Computed values

With DFT (r2SCAN), we obtain for Si-doped layered hexagonal GaN with charge-compensating cation vacancies (Si on 12.5%, vacancies on 4.17% of cation sites), layers held flat (stress-free, one quasi-random Ga40Si6N48 cell) (remark: not checked against measurements) an E − Ewz of 438.8 meV per formula unit. With HSE06 on r²SCAN+rVV10 geometries, we obtain for Al₀.₆₇Sc₀.₃₃N, layered hexagonal, buckling suppressed by constraint, cation-site dopants Zn (4.17%) and Ti (4.17%) (stress-free, one quasi-random Al28Sc16Ti2Zn2N48 cell) (remark: not checked against measurements) an E − Ewz of 50.8 meV per formula unit.